[ωB97M-V/SMD//B3LYP-D4] the aqueous cleavage of the Si-O bond of Si(NH2)(OH)2-OSiH3 (a cluster model of silicon oxynitride) by OH⁻ with N(CH3)4⁺, 3 further explicit waters, etchant at 1 mol/L, its parts already together, associative path (remark: this method missed its lab check): ΔG‡ of TS4 (Si–O bond scission) measured from the separated reactants at 25 °C = 27.7 kJ/mol, relative free energy of the product complex (PC) at 25 °C, with the sum of the isolated reactants set to zero = -14.8 kJ/mol
[LC-ωPBE-D3(BJ)/SMD//B3LYP-D4] HF/H3PO4 attack on the Si–O bond of Si(NH2)2(OH)–OSiH3 (SiON cluster model) in water, 3 extra explicit H2O, [preassociated etchant] = 1 M, associative mechanism (remark: this method missed its lab check; in ωB97M-V/SMD it lies below a neighboring minimum, so is no barrier from that side): relative Gibbs energy of TS4 (hydrogen transfer, 25 °C, separated reactants taken as zero) = -79.7 kJ/mol, Gibbs free energy of TS5 (H transfer) relative to the separated reactants at 25 °C = -74.1 kJ/mol